Simulation summary

At the r2SCAN+U level, Gd<sub>2</sub>O<sub>6</sub>W in No. 19 shows a shear modulus of elasticity of 61 GPa and an E-modulus of 161 GPa.

At the r2SCAN+rVV10 level, As<sub>16</sub>Ba<sub>12</sub>Na<sub>15</sub>W in No. 1 shows a shear modulus of elasticity of 20 GPa and an E-modulus of 50 GPa.

According to r²SCAN, Al<sub>16</sub>Pt<sub>7</sub>Ti<sub>6</sub> in No. 225 has a shear modulus of elasticity of 76 GPa and an E-modulus of 196 GPa.

According to r²SCAN, Co5SiB2 in I4/mcm has a shear modulus of elasticity of 103 GPa and an E-modulus of 271 GPa.